{"formula": "TaNb3Ru4 (100) surface", "sg": "P4/mmm, #123", "case": "terminated by 4 Ru, with TaNb3 beneath", "xc": "r2SCAN", "work function [eV]": 3.97}
{"formula": "Ba6PdCu (0001) surface", "sg": "P-31c, #163", "case": "terminated by a half-occupied layer of Cu, with 3 Ba beneath", "xc": "r2SCAN", "work function [eV]": 2.63}
{"formula": "BaCaSn3 (100) surface", "sg": "Cmce, #64", "case": "terminated by a half-occupied layer of Sn, with 2 Ca beneath", "xc": "r2SCAN", "work function [eV]": 3.03}
{"formula": "Fe5Co (130) surface", "sg": "Cmmm, #65", "case": "Fe2Co-terminated, with 3 Fe beneath", "xc": "r2SCAN", "work function [eV]": 3.78}
{"formula": "CaPd5", "sg": "P6/mmm", "case": "(10-11) surface, ending in half a plane of Pd over Pd and Pd", "xc": "r2SCAN", "work function [eV]": 4.52}
{"formula": "TaNb2Mo3 (001) surface", "sg": "P4/mmm, #123", "case": "terminated by a half-occupied layer of Nb, with Mo and Ta beneath", "xc": "r2SCAN", "work function [eV]": 3.53}
{"formula": "CeMgTl (10-11) surface", "sg": "P-62m, #189", "case": "Mg-terminated, with Ce beneath", "xc": "r2SCAN", "work function [eV]": 2.92}
{"formula": "LaPtZn3 (110) surface", "sg": "Cmcm, #63", "case": "Zn-terminated, with La beneath", "xc": "r2SCAN", "work function [eV]": 3.49}
{"formula": "Ba4Ir3O10 (021) surface", "sg": "Cmce, #64", "case": "Ba-terminated, with O beneath", "xc": "r2SCAN", "work function [eV]": 3.28}
{"formula": "YbNi4Cd (100) surface", "sg": "F-43m, #216", "case": "terminated by a half-occupied layer of Cd, with 2 Ni beneath", "xc": "r2SCAN", "work function [eV]": 4.27}
{"formula": "Mg5AgIn4 (001) surface", "sg": "P4/mmm, #123", "case": "terminated by a half-occupied layer of Mg, with In, Mg, In, Mg and Ag beneath", "xc": "r2SCAN", "work function [eV]": 3.36}
{"formula": "HfZr5N5", "sg": "C2/m", "case": "(001) surface, ending in Zr over ZrN", "xc": "r2SCAN", "work function [eV]": 3.02}